Computed values

According to GGA-PBEsol, Zr3O4 [Amm2] has an incompressibility of 216 GPa.

At the r²SCAN level, MoYN₃ [C2/c, no. 15] shows an incompressibility of 60 GPa.

According to r2SCAN+rVV10, Bi₂SnCuCo₃Zr₃ [Imm2, no. 44] has an incompressibility of 141 GPa.

At the r2SCAN+rVV10 level, CuAuHg [F-43m] shows an incompressibility of 104 GPa.

According to r2SCAN+rVV10, Ba4AgHgSnSb [R3m] has an incompressibility of 31 GPa.

At the r2SCAN+rVV10 level, Ca₂Sb₂Te₂S₃ [P3̄m1, no. 164] shows an incompressibility of 38 GPa.

According to r2SCAN+rVV10, GaIn₁₅Zn₄O₄N₁₆ [P1, no. 1] has an incompressibility of 143 GPa.

According to r2SCAN+rVV10, NaK₂Te₂I [P6₃/mmc, no. 194] has an incompressibility of 15 GPa.

At the r2SCAN+U level, 2H-AgCoO2 [P63/mmc] shows an incompressibility of 188 GPa.

According to r2SCAN+rVV10, ReB₂S₄ [P1̄, no. 2] has an incompressibility of 56 GPa.

According to r²SCAN, MgSr₄BaSiTe₄ [P4/nmm, no. 129] has an incompressibility of 34 GPa.

According to r²SCAN, MgCaNaSbTe [P3m1, no. 156] has an incompressibility of 36 GPa.

According to r²SCAN, AlY₃C [Pm3̄m, no. 221] has an incompressibility of 84 GPa.

At the r²SCAN level, Cd₂MgSb₂ [P4₂/nmc, no. 137] shows an incompressibility of 41 GPa.

According to GGA-PBEsol, Ti3Rh2SnO [Fd-3m] has an incompressibility of 195 GPa.

According to r²SCAN, Cu4Si2SeS5 [P1] has an incompressibility of 85 GPa.